Calculated properties

Calculations on an In atom (bonded to 6 O at 2.12 to 2.33 Å) in amorphous In-Ga-Zn-O (In:Ga:Zn = 4:1:1) (pristine structure from quench run 3) with LAK on r2SCAN geometries (remark: such values missed their lab check, which had only other elements; a learned potential made the glass) yield a C_Q(¹¹⁵In) of 116 MHz. With HSE06 ΔSCF on r2SCAN geometries, we obtain for an O atom (neighbours Zn at 1.96 Å (which has 4 O), Zn at 1.97 Å (4 O), In at 2.06 Å (4 O); 2.31 Å from the defect) at interstitial H (charge -1; as H on metal; nearest metals In at 1.8 Å, Zn at 2.0 Å, In at 2.2 Å, In at 2.7 Å and Zn at 2.8 Å) in amorphous-phase InGaZnO4 (remark: not checked against measurements; a learned potential made the glass; usually not the lowest form at this charge; without the cell's charged background, about 0.2 eV higher per unit of positive charge) an O 1s core-level shift (CLS) from the mean O binding energy in the pristine film of -0.83 eV. With PBEsol on HSE06 geometries, we obtain for N on O's site in bixbyite In2O3 in Ia-3 (charge +3, spin 1, about C1 symmetry, nucleus: In with 5 O at 2.09 to 2.19 Å, 3.43 Å from the atom with the most spin) (remark: the isotropic part lacks core polarization) an isotropic hyperfine coupling constant a_iso for ¹¹⁵In of 0.47 MHz and an axial hyperfine parameter b for indium-115 (with A∥ = a + 2b) of 2.60 MHz. With scalar-relativistic r2SCAN, we obtain for an isolated neutral Al–Xe atom pair (lowest-energy state found, μ > 0 for Xe(δ+) polarity) a dipole moment at R = 1.2 Å of 4.84 D, a dipole moment at R = 1.3 Å of 4.81 D, a dipole moment at R = 1.4 Å of 4.88 D, a dipole moment at R = 1.5 Å of 4.99 D, a dipole moment at R = 1.6 Å of 5.10 D and a dipole moment at R = 1.8 Å of 5.15 D. With binary-encounter-Bethe (BEB) theory on Hartree-Fock orbitals with an ωB97M-V threshold, we obtain for gaseous GeMe3(acac) (name: (acetylacetonato)trimethylgermane) (remark: not checked against measurements) a total cross section for ionization by electron impact at 10 eV of 0.280 Å², a total cross section for ionization by electron impact at 12 eV of 0.909 Å², a total cross section for ionization by electron impact at 15 eV of 2.57 Å², a total cross section for ionization by electron impact at 20 eV of 7.98 Å², a total cross section for ionization by electron impact at 30 eV of 16.4 Å² and a total cross section for ionization by electron impact at 50 eV of 23.7 Å². With ωB97M-V//ωB97X-D3(BJ), we obtain for the AsH2 + I⁻ channel of DEA to gaseous AsH2I (remark: not checked against measurements) a thermodynamic threshold (T = 0 K) of -0.97 eV. Calculations on an isolated neutral Mg–Pb atom pair (collision: head-on, energy: CM frame, electronic state: lowest found) with scalar-relativistic Hartree-Fock (remark: not checked against measurements; lacks spin-orbit coupling, which matters here) yield an internuclear separation at closest approach for E = 1 eV of 2.226 Å, an internuclear separation at closest approach for E = 3 eV of 2.009 Å, an internuclear separation at closest approach for E = 10 eV of 1.690 Å, an internuclear separation at closest approach for E = 30 eV of 1.373 Å and an internuclear separation at closest approach for E = 100 eV of 1.065 Å. Calculations on the gas-phase ion-pair formation e⁻ + AlH3(SMe2) → AlH3⁻ + Me2S⁺ + e⁻ with B2GP-PLYP-D3(BJ)//ωB97X-D3(BJ) (remark: not checked against measurements) yield a thermodynamic threshold (T = 0 K) of 9.14 eV.